Computed values

formula, space group, case, theory, remark, result
"hydroxylated β-Ga2O3(010), with 5.8 terminal OH and 5.8 bridging OH per nm²", -, "N atom (in C4H13N2OSn; bonded to 2 C and Sn, and to Ga of the surface) of the adsorbed product of the step O-Sn(NMe2)3* + H2O → O-Sn(NMe2)2(OH)* + HNMe2 (earlier: Sn(NMe2)4 binds at O-H and loses NMe2 as HNMe2), coverage 0.73 per nm²", HSE06 ΔSCF on r²SCAN+rVV10 geometries, not checked against measurements; the product may have lower forms, N 1s binding energy shift with respect to N bound to 2 C and one Sn in gas-phase TDMASn 0.47 eV
clean (110) facet of RuAl, -, "ordered monolayer of the carboxylic acid C13H23F3O2 (R-COOH → RCOO* + ½ H2, R = 12,12,12-trifluorododecyl), 3.19 molecules per nm², 2 per cell", r²SCAN+rVV10 on rev-vdW-DF2 geometries, not checked against measurements; r2SCAN+rVV10's magnetism here may be an artefact, "ΔE_rxn per molecule (vs uncoated surface + gas, negative if favourable) -2.32 eV; substrate work function before coating 4.81 eV"
4H-SiC, -, "Mg-B pair (Mg_Si–B_Si), 4H polytype, charge 0, spin 3/2, on the quasi-cubic site of Si and the quasi-cubic site of Si, about C1 symmetry", HSE, the ground state is unsure, net spin magnetization summed over all B sites 0.00 electrons; net spin magnetization summed over all C sites 2.74 electrons; net spin magnetization summed over all Mg sites 0.16 electrons; net spin magnetization summed over all Si sites 0.10 electrons
GeSe2 with an amorphous structure, -, "reaction Se-Se + HBr → Se-Br + H-Se of one molecule with one Se-Se bond, lowest found in a search over such bonds", PBE0-D3(BJ) on r²SCAN+rVV10 geometries, "barely checked against measurements; a learned potential made the glass; probably about 0.2 eV too low, to judge by coupled cluster on molecules", TS energy (relative to the isolated molecule and bare glass) 0.71 eV
dimerized (100) surface of Si0.5Ge0.5 with (2×1) periodicity and one chlorine atom adsorbed on each dimer atom, -, "surface Ge atom (bonded to 2 Si and Ge, and to I of the adsorbate; 2.1 Å below the adsorbate-free surface's top heavy atom) beside reacted SiH2I2 (split into ClH2ISi (with Cl from the slab, with no bond to the surface) and I (on Ge)), coverage 0.82 per nm²", HSE06 ΔSCF on r²SCAN+rVV10 geometries, "its lab check passed, but had no case like this; one random arrangement of the alloy; a 3p hole stands in for the 3d one; other products may be lower", "Ge 3d5/2 BE (vs. E_vac of the adsorbate-free surface, one-point calibration to experiment) 35.50 eV; Ge 3d5/2 binding energy shift relative to the substrate peak 0.39 eV"
amorphous In-Ga-Zn oxide (In:Ga:Zn = 1:2:1), -, "O atom (neighbours Ga at 1.81 Å (which has 4 O), Ga at 1.85 Å (4 O), In at 2.31 Å (3 O); 3.57 Å from the defect) at an O vacancy holding one H (charge -1; as H on metal; the missing O was bonded to 1 In, 1 Ga and 1 Zn; nearest metals In at 1.6 Å, Zn at 1.9 Å, Ga at 2.1 Å, Ga at 3.1 Å and Ga at 3.3 Å)", HSE06 on r²SCAN geometries, "such values missed their lab check; a learned potential made the glass; it may ionize in a larger cell; metals trap two of the electrons, and in HSE06 such forms are almost never as stable as charge +1; includes a lasting rearrangement of the glass", ¹⁷O QCC (C_Q) 5.16 MHz; quadrupolar asymmetry 0.64
"O-vacancy defect with H and F added, near the a-SiO2/a-InGaZnO4 heterointerface", -, 3.3 Å into the amorphous InGaZnO4 from interface 1, HISS, one site in one model; shallow levels aren't counted, charge state stable throughout the band gap of amorphous InGaZnO4 2 e
SiI4(ads) → SiI3(ads) + I(ads) on Si-terminated Mo5Si3(110), -, -, RPBE//rev-vdW-DF2, "the barrier may be too low, as DFT didn't follow the whole path; it probably has a faster way to split", forward activation barrier from the adsorbed reactant 0.34 eV; ETS − E(gas-phase reactant) -0.39 eV
α-cristobalite SiO2(101) surface with 4.9 single silanol groups per nm², -, "band of the O-H stretch of weakly hydrogen-bonded OH bonded to Si (the higher in wavenumber of 2 such; 2 modes per cell) at the reacting site after the step Sn-O-H* + HfCl4 → Sn-O-HfCl3* + HCl (earlier: SnCl4 binds at O-H and loses Cl as HCl, then H2O replaces the grafted group's Cl with OH, releasing HCl (three times)), 1.6 nm² cell", GGA-PBEsol, such values missed their lab check in r2SCAN+rVV10; the product may have lower forms, ω_harm (intensity-weighted mean) 3599 cm⁻¹
hexagonal TaN, #189, "C trapped at a vacancy of Ta, the lowest of the inequivalent Ta sites, C next to 1 N, host N displaced off the lattice sites, including the vacancy's formation, C taken from diamond, removed Ta referred to the pure element", PBEsol on rescaled r²SCAN geometries, not checked against measurements; a site further from the vacancy may bind it more, solution energy without ZPE correction 5.73 eV
amorphous InZnO_x (In/Zn = 1/3), -, "O atom (bonded to 1 In and 3 Zn; 3.08 Å from the defect) at an O vacancy with one H 2.5 Å away (charge -1; as H on metal; the missing O was bonded to 1 In and 3 Zn; the metals nearest to the vacant site are Zn at 1.5 Å, Zn at 1.7 Å, In at 2.1 Å, Zn at 2.1 Å and Zn at 3.1 Å)", r²SCAN, "such values missed their lab check; a learned potential made the glass; it may ionize in a larger cell; metals trap two of the electrons, and in HSE06 such forms are almost never as stable as charge +1", ¹⁷O QCC (C_Q) -2.03 MHz; quadrupolar asymmetry 0.76
the aqueous cleavage of the Si-N bond of SiCl(OH)2-NHSiH3 (a cluster model of nitride with leftover Cl) by HF with HCl, -, "3 further explicit waters, etchant at 1 mol/L, its parts already together, associative path", ωB97M-V/SMD//B3LYP-D4, this method missed its lab check; ωB97M-V's Si-N barriers are far below those from measured etch rates, ΔG‡ component at 25 °C from the electronic energy in vacuum -61.8 kJ/mol; implicit solvation contribution to the free energy barrier at 25 °C 25.7 kJ/mol; ZPE contribution to ΔG‡ at 25 °C 18.7 kJ/mol; thermal enthalpy contribution to ΔG‡ at 25 °C -1.3 kJ/mol; -TΔS term in the Gibbs free energy barrier at 25 °C 58.2 kJ/mol
gas-phase reaction ZnMe(OSiMe3) → ZnMe + OSiMe3, -, -, a collision-limit estimate on PBE0-D3(BJ), not checked against measurements, upper limit of log10 k∞ (k∞ in s⁻¹) at 400 °C -15.1
"initially bare Rh(100), after adsorbing 0.9 F per nm²", -, "reaction HF(g) → F(surface) + 1/2 H2(g), 1.15 nm² cell", rev-vdW-DF2//r²SCAN+rVV10, r2SCAN+rVV10 missed its lab check, mean differential reaction energy over the range from zero to this coverage -0.12 eV
amorphous GaZnO_x (Ga/Zn = 1/1), -, "Ga atom (bonded to 4 O; 3.46 Å from the defect) at interstitial H (charge -1; as a hydroxyl; nearest metals Zn at 2.4 Å, Ga at 2.5 Å, Ga at 2.6 Å, Zn at 2.6 Å and Ga at 2.9 Å)", r²SCAN, such values missed their lab check; a learned potential made the glass; metals trap two of the electrons, C_Q(⁷¹Ga) -9.1 MHz; quadrupolar asymmetry 0.56
unsupported 6-cation-layer ZrO2 (-111) slab cleaved from the monoclinic P21/c phase, -, "bare, doped with 2 Sm for Zr and 1 O vacancy per 44 Å² cell, dopants in the second cation layer", LDA on r²SCAN+rVV10 geometries, the same calculation in r2SCAN+rVV10 missed its lab check; includes a move of the O vacancy to the surface, "samarium segregation energy relative to the mid-slab position, negative values favorable -0.598 eV per Sm"